La4CoBi2 (space group No. 65) / BEEF-vdW / volume 31.6 Å³/atom
BaNiF6 (space group No. 166), biaxial ε∥ = +1.5%, (0001) plane / AM05 / computed smallest direct gap 1.452 eV
Hf2FeCd (space group No. 123) / PBEsol+DMFT / computed band gap 0.00 eV
W6SnPb (space group No. 200) / r2SCAN meta-GGA / volume 17.0 Å³/atom